Calculated properties

r2SCAN+SOC gives tantalum replacing zirconium (Ta_Zr) in trigonal Hf3ZrBi2P2 (P3m1, no. 156) (1 in 4) (remark: doubtful: it includes the strain energy of another functional's geometry) a substitution energy of 1.83 eV.
MACE-MPA-0 (machine-learned potential) predicts that cobalt replacing aluminum (Co_Al) in tetragonal Pt3Al (P4/mbm, no. 127) (1 in 8) has a substitution energy of 2.95 eV.
DFT (LDA) gives sulfur replacing tellurium (S_Te) in tetragonal Rb4HfTe4 (I-42m, no. 121) (1 in 16) (remark: doubtful: it includes the strain energy of another functional's geometry) a substitution energy of -1.07 eV.
DFT (r2SCAN) gives cadmium replacing tantalum (Cd_Ta) in tetragonal TaPd (P4/nmm, no. 129) (1 in 16) a substitution energy of 0.83 eV.
r2SCAN+rVV10 gives cadmium replacing aluminum (Cd_Al) in tetragonal Zr2InAl (I4/mmm, no. 139) (1 in 8) a substitution energy of 0.51 eV.
hybrid DFT (HSE06) predicts that Se substituting for Te (site 1 of 2) in SrCa5Te6 (C2/m) (1 in 18) has a substitution energy of -0.54 eV.
r2SCAN+rVV10 gives As substituting for Ge in Y8CGe3Te4 (R-3m) (1 in 6) a substitution energy of -1.88 eV.
DFT (r2SCAN) predicts that hydrogen replacing oxygen (H_O) in alpha-tellurium(IV) oxide (P4_12_12, no. 92) (1 in 16) has a substitution energy of 3.48 eV.
DFT (PBEsol) predicts that germanium replacing silver (Ge_Ag) (site 1 of 2) in orthorhombic Ag3PS4 (silver orthothiophosphate) (Pmn2_1, no. 31) (1 in 12) has a substitution energy of 0.95 eV.
DFT (PBEsol) gives Sn substituting for Al in Mg2RhAl4Ge2 (C2/m) (1 in 16) a substitution energy of 1.05 eV.
DFT (PBEsol) predicts that Zr substituting for Ti in TiMoGe4 (C2/m) (1 in 6) has a substitution energy of -0.02 eV.
DFT (r2SCAN) gives rubidium replacing strontium (Rb_Sr) (8-fold site) in monoclinic Sr2GeO4 (strontium orthogermanate) (P2_1/c, no. 14) (1 in 8) a substitution energy of 5.27 eV.